| Crystal | Symmetry | Case | Functional | Remark | Result |
|---|---|---|---|---|---|
| LaLuTa2O8 | P2, no. 3 | Sn substitutional on Ta (site 2 of 2), on 1 of 4 sublattice sites | MS0 | - | net spin moment of the cell 1 μB; largest spin moment on one atom 0.336 μB |
| NH4At | P-43m, no. 215 | - | DFT (r2SCAN) | - | lattice constant a 4.437 Å |
| GaSnBi | I4mm, no. 107 | (110)-oriented surface, thickness t = 12.2 Å | DFT-PBEsol | doubtful | density of states within about 0.2 eV of the Fermi level 0.436 states/eV per atom |
| Sc3P | Pnma, no. 62 | (010)-oriented surface, thickness t = 8.3 Å | DFT (LDA) | - | density of states within about 0.2 eV of the Fermi level 1.242 states/eV per atom |
| Hf3VC2As2 | P3m1, no. 156 | neutral interstitial H atom, 32 atoms per supercell, pure elements as reference | DFT-PBEsol | - | defect formation energy 0.34 eV |
| Ti3Pd3SiGe2 | P-62m | - | DFT (LDA) | doubtful: it includes the strain energy of another functional's geometry | energy of mixing from TiPdGe and TiPdSi in the P-62m structure -12.78 meV/atom |
| SrAuAs | I41md, no. 109 | (110)-oriented surface, thickness t = 4.6 Å | DFT (r2SCAN) | - | calculated smallest direct gap 0.293 eV |
| 6R-TaS2 | - | Nb substitutional on Ta (site 2 of 2), 25% Nb substitution | DFT (LDA) | - | density of states within about 0.4 eV of the Fermi level 0.507 states/eV per atom |